DFT results

compound  system  theory  remark  estimated asymptotic outward kinetic energy of HfCl4 for an initial recoil energy of 11.8 eV [eV]  estimated asymptotic outward kinetic energy of HfCl4 for an initial recoil energy of 12.45 eV [eV]  estimated asymptotic outward kinetic energy of HfCl4 for an initial recoil energy of 18.62 eV [eV]
a-HfO2 with 6.7 OH per nm², modified by swapping OH for Cl at 6.7 per nm²  recoil ejection of HfCl4 from the surface, HfCl4 kicked as a unit along the outward surface normal, shared ligands included, bound by 2 Hf-O and 4 Cl-Hf bonds, Hf 2.37 Å below the topmost atom, 1.19 nm² supercell, T = 0 K  r2SCAN molecular dynamics  not checked against measurements; a learned potential made the glass  0.36  1.02  6.52